DFT (r2SCAN) run on ScAl7 (space group Fm-3m) finished: spectral reflectance R(λ) at 450 nm = 74 %, spectral reflectance R(λ) at 550 nm = 76 %, spectral reflectance R(λ) at 633 nm = 77 %, spectral reflectance R(λ) at 650 nm = 78 %
DFT (r2SCAN) run on Rb2SbOF5 (space group I4mm) finished: in-plane electron effective mass m*ab = 0.80 m₀, electron effective mass along c = 0.74 m₀
DFT (r2SCAN) run on A15 trimolybdenum silicide (space group Pm-3n) finished: plasma frequency = 5.77 eV, root-mean-square Fermi velocity = 6.45 ×10⁵ m/s, ρ0λ product = 9.70 ×10⁻¹⁶ Ω m²
r2SCAN+rVV10 shifted to the HSE06 gap run on NaLi2PuBr6 (space group R3) finished: direct absorption edge (α = 1 μm⁻¹) = 5.24 eV, calculated onset–gap separation (E_onset − E_gap) = 1.79 eV, direct absorption edge (α = 10 μm⁻¹) = 5.95 eV, direct optical absorption coefficient α at λ = 589 nm = 0.00 per μm, η_max of an ideal 0.5 μm thick solar cell (direct transitions only) = 0.3 %
DFT (r2SCAN) run on Ca2Ni3Cu (space group R-3m) finished: plasma frequency = 3.61 eV, root-mean-square Fermi velocity = 3.28 ×10⁵ m/s, ρ0λ product = 13.3 ×10⁻¹⁶ Ω m², minimum plasma frequency = 3.50 eV, maximum plasma frequency = 3.82 eV, resistivity–mean free path product along the best axis = 12.4 ×10⁻¹⁶ Ω m²
DFT (r2SCAN) run on Tl2CeF6 (space group Immm) finished: rate of change of the band gap with pressure = -92.6 meV/GPa, calculated change in band gap per unit volumetric strain = 3.96 eV, calculated slope of the minimum direct gap vs. ln(V/V0) = 3.95 eV, bulk modulus (K) = 42.7 GPa
DFT (r2SCAN) run on Na5ClF4 (space group C2/m) finished: electron density-of-states effective mass = 0.54 m₀, Nc at 300 K = 9.9e+18 cm^-3, E_CB2 − E_CB1 = 2.05 eV, hole effective mass mh* = 1.4 m₀, mdh* = 9.1 m₀, Nv at 300 K = 6.9e+20 cm^-3
DFT (r2SCAN) run on orthorhombic K2Cd2(SO4)3 finished: calculated Eg = 4.68 eV
r2SCAN+rVV10 run on KAgBiCl6 (space group C2) finished: nearest-neighbour Ag–Cl distance = 2.47 Å, nearest-neighbour Bi–Cl distance = 2.61 Å, nearest-neighbour K–Cl distance = 3.08 Å
DFT (r2SCAN) run on YPtZn4 (space group Cmcm) finished: calculated Eg = 0.00 eV
r2SCAN+rVV10 shifted to the HSE06 gap run on C8H7IO2Ru (space group P-1) finished: n at 589 nm along the indicatrix axis 36° from the crystallographic c axis = 1.90, principal refractive index at 589 nm (37° from b) = 1.92, real part of the refractive index at 589 nm with the electric field 19° off the a axis = 2.07
DFT (r2SCAN) run on MgZrNiPt (space group F-43m) finished: average volume per atom = 16.2 Å³ per atom
DFT (r2SCAN) run on Co2Ge (dicobalt germanide) (space group P4/nmm) finished: spectral reflectance R(λ) at 450 nm = 51 %, spectral reflectance R(λ) at 550 nm = 57 %, spectral reflectance R(λ) at 633 nm = 62 %, spectral reflectance R(λ) at 650 nm = 62 %
r2SCAN+rVV10 run on Bi2CuInSe5 (space group Cmc21) finished: nearest-neighbour Cu–Se distance = 2.39 Å, nearest-neighbour In–Se distance = 2.65 Å, nearest-neighbour Bi–Se distance = 2.75 Å
r2SCAN+U+rVV10 run on Mo2OCl8 (space group C2/m) finished: Mo 4d orbital occupancy per atom = 3.9, occupied Mo 4d band center relative to the valence band maximum = -4.23 eV, O 2p orbital occupancy per atom = 4.5, occupied O 2p band center relative to the valence band maximum = -5.56 eV, Cl 3p orbital occupancy per atom = 5.3, occupied Cl 3p band center relative to the valence band maximum = -2.72 eV
r2SCAN+rVV10 shifted to the HSE06 gap run on C9H6OS (space group Pc) finished: n(0) = 1.97, optical permittivity ε_opt = 3.89, optical constant n at 589 nm = 2.08, Δn(λ → ∞) = 0.622, birefringence (λ = 589 nm) = 0.755, νd = 11
r2SCAN with spin–orbit coupling run on Tl2SrSnO6 (space group R3) finished: valence-band spin-splitting energy = 25 meV, linear-in-k valence-band spin-splitting parameter = 0.13 eV Å, spin splitting of the conduction band = 0.00 meV, spin-splitting parameter α of the conduction band = 0.11 eV Å
hybrid DFT (HSE06) run on Na2DyTmS4 (space group P2/m) (remark: 4f levels left out) finished: calculated Eg = 3.22 eV
hybrid DFT (HSE06) run on CaRuF6 (space group R-3) finished: calculated Eg = 2.46 eV
hybrid DFT (HSE06) run on TeSeO4 (space group Cc) finished: calculated Eg = 4.19 eV
DFT (r2SCAN) run on RuRh2PtGa4 (space group R-3m) finished: DOS at EF = 0.38 per eV per atom
r2SCAN+rVV10 run on Ba2TiS4 (space group P21/c) finished: nearest-neighbour Ti–S distance = 2.24 Å, nearest-neighbour Ba–S distance = 3.08 Å
r2SCAN+rVV10 run on Cs2Ag2ZrTe4 (space group C222) finished: Cs 5p orbital occupancy per atom = 6.0, occupied Cs 5p band center relative to the valence band maximum = -8.67 eV, Ag 4d orbital occupancy per atom = 9.9, occupied Ag 4d band center relative to the valence band maximum = -3.94 eV, Zr 4d orbital occupancy per atom = 3.0, occupied Zr 4d band center relative to the valence band maximum = -2.01 eV
DFT (r2SCAN) run on hcp tin (space group P63/mmc) finished: calculated electronic band gap Eg with SOC included = 0.00 eV; vs experiment: Sn (α (gray tin), Fd-3m): band gap 0.0 eV (zero-gap)
hybrid DFT (HSE06) run on Cs2MnSnO4 (space group I-4) finished: largest magnitude of the magnetisation integrated over one Mn-centred atomic sphere = 4.05 μB
r2SCAN shifted to the HSE06 gap run on CuZnRhF6 (space group P42nm) finished: refractive index perpendicular to the c axis at 589 nm = 0.32, refractive index for 589 nm light polarised parallel to the c-axis = 0.88
DFT (r2SCAN) run on Hf3RuAl3Si2 (space group P-62m) finished: interband ε2 at 3 eV = 20, interband ε2 at 5 eV = 11
DFT (r2SCAN) run on La2Pt3Ga6 (space group P-62m) finished: Ga 4s orbital occupancy per atom = 1.1, Ga 4s-band center vs. EF (occupied states) = -6.36 eV, Ga 4p orbital occupancy per atom = 2.0, Ga 4p-band center vs. EF (occupied states) = -3.31 eV
r2SCAN shifted to the HSE06 gap run on Rb4PtSi2O7 (space group P-1) finished: direct absorption edge (α = 1 μm⁻¹) = 5.18 eV, calculated onset–gap separation (E_onset − E_gap) = 0.92 eV, direct absorption edge (α = 10 μm⁻¹) = 6.00 eV, direct optical absorption coefficient α at λ = 589 nm = 0.00 per μm, η_max of an ideal 0.5 μm thick solar cell (direct transitions only) = 0.0 %
DFT (r2SCAN) run on V2Rh5Pt (space group Amm2) finished: spectral reflectance R(λ) at 450 nm = 73 %, spectral reflectance R(λ) at 550 nm = 73 %, spectral reflectance R(λ) at 633 nm = 72 %, spectral reflectance R(λ) at 650 nm = 71 %
DFT (r2SCAN) run on YScO2S (space group P4mm) finished: Y 4d orbital occupancy per atom = 1.3, occupied Y 4d band center relative to the valence band maximum = -2.89 eV, Sc 3d orbital occupancy per atom = 1.3, occupied Sc 3d band center relative to the valence band maximum = -2.95 eV, O 2p orbital occupancy per atom = 4.9, occupied O 2p band center relative to the valence band maximum = -2.83 eV
DFT (r2SCAN) run on CaRuIrAs2 (space group I-4m2) finished: interband ε2 at 0.5 eV = 20, interband ε2 at 0.75 eV = 24, interband ε2 at 1 eV = 16, interband ε2 at 1.25 eV = 13, interband ε2 at 1.5 eV = 15, interband ε2 at 2 eV = 16